r²SCAN+rVV10, harmonic predicts that cubic thorium rhodium antimonide ThRhSb [F-43m, No. 216] has an RMS displacement of Sb along one axis at 298 K (r2SCAN+rVV10) of 0.0744 Å.